Computed values

r2SCAN gives Tl2HfCl4Br2 (space group C2/m, No. 12) a ΔH_f of -1.69 eV atom⁻¹.
r2SCAN gives Co7LiCu4 (space group Pmm2, No. 25) a density of electronic states g(E) within roughly 0.4 eV on either side of the Fermi level of 0.693 states/eV per atom, a DOS spin polarization near E_F of -61.15 % and a maximum spin magnetic moment on a single atom of 1.840 μ_B.